1. a-SiO₂ functionalized with OH at 4.1 groups/nm², Si atom (in SiH2; bonded to 2 H, and to O and Si of the surface) of reacted SiH2 (inserted into a surface Si-O bond), at a coverage of 0.69/nm²: r²SCAN on r²SCAN+rVV10 geometries (remark: one small patch, and a learned potential made the glass; the surface is metastable, as it has a lower form; other products may be lower) Bader charge of Si (ground state) 2.15 e, Bader charge of Si (with the core hole, counting its charge) 1.27 e, adsorbate's gain of Bader electrons with the core hole (which overstates the charge transfer) 1.01
2. clean NiSi(010) surface (indexed in Pnma with b as the shortest axis), surface Si atom (bonded to 4 Ni and Si, and to C of the adsorbate; 0.1 Å above the adsorbate-free surface's top heavy atom) beside intact adsorbed Pt(MeCp)Me3, at a coverage of 0.89/nm²: r²SCAN on r²SCAN+rVV10 geometries (remark: the thin slab distorts; the surface is metastable, as it has a lower form; partly dissociated, with a bond stretched by over 18%; at best metastable, as a reacted form is lower) Bader charge of Si (ground state) 0.83 e, Bader charge of Si (with the core hole, counting its charge) -0.07 e
3. Si(100)-(2×1) with two F atoms per dimer, one at each end, surface Si atom (bonded to 3 Si, and to O of the adsorbate; 1.4 Å below the adsorbate-free surface's top heavy atom) beside reacted AlMe2(OiPr) (turned into C5H13AlFO (with F from the slab, on Si)), at a coverage of 0.85/nm²: r²SCAN on r²SCAN+rVV10 geometries (remark: other products may be lower) Bader charge of Si (ground state) 0.89 e, Bader charge of Si (with the core hole, counting its charge) -0.22 e
4. bare CoSi2(111), ending in a Si-Co-Si trilayer, surface Si atom (bonded to 3 Co and 2 Si, and to N of the adsorbate; level with the adsorbate-free surface's top heavy atom; one of 2 alike) beside intact adsorbed SiH2(NMe2)2, coverage 0.91 per nm²: r²SCAN on r²SCAN+rVV10 geometries (remark: partly dissociated, with a bond stretched by over 18%) Bader charge of Si (ground state) 1.07 e, Bader charge of Si (with the core hole, counting its charge) 0.18 e
5. β-Si₃N₄(0001) slab terminated by 6.0 NH₂ and 6.0 NH per square nanometer of surface, Si atom (in C8H11O2Si; bonded to 2 O and C, and to N of the surface) of the adsorbed product of the step N-H* + SiPh(OMe)3 → N-SiPh(OMe)2* + MeOH, at a coverage of 0.67/nm²: r²SCAN on r²SCAN+rVV10 geometries (remark: the product may have lower forms) Bader charge of Si (ground state) 3.07 e, Bader charge of Si (with the core hole, counting its charge) 2.91 e, adsorbate's gain of Bader electrons with the core hole (which overstates the charge transfer) 0.31
6. bare (001) surface of C54-TiSi₂, surface Si atom (bonded to 2 Si and 3 Ti, and to C of the adsorbate; 0.3 Å above the adsorbate-free surface's top heavy atom) beside reacted GaEt3 (split into C4H10Ga (on Si and Ti) and C2H5 (on Si and Ti)), at a coverage of 0.64/nm²: r²SCAN on r²SCAN+rVV10 geometries (remark: the thin slab distorts; the surface is metastable, as it has a lower form; other products may be lower) Bader charge of Si (ground state) 0.21 e, Bader charge of Si (with the core hole, counting its charge) -0.62 e
7. tetragonal Ti₂CN (I4₁/amd), Si in an interstitial position, chemically ordered alloy: r²SCAN Bader charge of Si 2.81 e, magnetic moment of Si 0.0 μB, relaxation volume 18.7 Å³, shortest Si-N distance 1.75 Å, shortest Si-C distance 1.81 Å, shortest Si-Ti distance 2.26 Å
8. sinoite (Si₂N₂O), B-vacancy pair (B_Si–V_O), q = +1: r²SCAN (remark: the vacancy's electrons may be shared out unevenly) Bader charge of Si (one atom 4.0 Å from the defect's centre) 3.13 e, Bader charge of Si (one atom 4.1 Å from the defect's centre) 3.13 e, Bader charge of Si (one atom 4.7 Å from the defect's centre) 3.13 e, Bader charge of Si (one atom 4.8 Å from the defect's centre) 3.13 e
9. gaseous trichloro(propyl)silane (Si(nPr)Cl3), Si atom (bonded to C and 3 Cl), isolated molecule: r²SCAN on r²SCAN+rVV10 geometries Bader charge of Si (ground state) 2.85 e, Bader charge of Si (with the core hole, counting its charge) 2.11 e
10. 4H-SiC, vacancy-H pair (V_C–Hᵢ), 4H polytype, charge -1, on the C site with 4 Si at 1.89 Å, atom: Si with 3 C at 1.90 to 1.99 Å and 1 Si at 2.61 Å, 1.7 Å from the defect: r²SCAN (remark: the vacancy's electrons may be shared out unevenly) Bader charge of Si (ground state) 1.91 e, change in the Bader charge of Si (from the perfect crystal) -0.82 e